Simulation summary

Calculations on orthorhombic Ba2Mg3CdSb4 (C222, orthorhombic) with HSE06 hybrid DFT yield a longitudinal sound velocity v_l (polycrystalline) of 3.376 km s⁻¹, a polycrystalline transverse sound velocity of 1.783 km s⁻¹ and a Θ_D (elastic) of 189.3 K.